An O atom (bonded to 4 In; 3.34 Å from the defect) at interstitial H (charge -1; as H on metal; nearest metals Zn at 1.7 Å, In at 1.8 Å, Ga at 2.8 Å, In at 3.3 Å and In at 3.4 Å) in amorphous In-Ga-Zn-O (In:Ga:Zn = 4:1:1) was studied in LAK on r2SCAN geometries (remark: such values missed their lab check; a learned potential made the glass; usually not the lowest form at this charge), where its ¹⁷O quadrupole coupling C_Q (eQV_zz/h) equals -3.22 MHz. A C atom (in C4H10Al; bonded to 3 H and C; C-C 1.55 Å) of reacted AlEt3 (split into C4H10Al (on Al and N) and C2H5 (on Al)) on bare AlN(10-10) surface (areal coverage of 1.08 per square nanometer) was studied in PBEsol ΔSCF on r2SCAN+rVV10 geometries (remark: not checked against measurements; other products may be lower), where its C 1s chemical shift ΔE$_b$ against C with 3 H and one C as neighbours in a free triethylaluminium (TEAl) molecule equals -0.40 eV. Within r2SCAN on r2SCAN+rVV10 geometries, a W atom (bonded to 4 N, and to O of the surface) of intact adsorbed W(NtBu)2(NMe2)2 on hydroxylated (-111) face of monoclinic-phase HfO$_2$ bearing 2.3 terminal and 2.3 bridging OH groups per square nanometer (areal coverage of 0.57 per square nanometer) (remark: at best metastable, as a reacted form is lower) is found to have a ground-state Bader charge of W of 2.47 e, a final-state Bader charge of W, including the core-hole charge of 2.23 e and a ΔN$_{Bader}$ of the adsorbate (core-hole state minus ground state, overestimates charge transfer) of 0.24. Within r²SCAN, an In atom (bonded to 5 O; 2.35 Å from the defect) at an O vacancy (charge +2; the missing O was bonded to 3 In; nearest metals In at 2.3 Å, In at 2.5 Å, In at 2.8 Å, In at 3.2 Å and In at 3.2 Å) in amorphous InZnO_x (In/Zn = 5/1) (remark: not checked against measurements; a learned potential made the glass; without the cell's charged background, about 0.2 eV higher per unit of positive charge; with the core hole its sign may differ) is found to have an In 1s XPS binding energy shift (initial-state approximation) referenced to the mean of all In sites in the defect-free film of 0.54 eV and a ΔE$_B$(In 1s, initial state) with respect to the same site in the defect-free cell of 0.33 eV.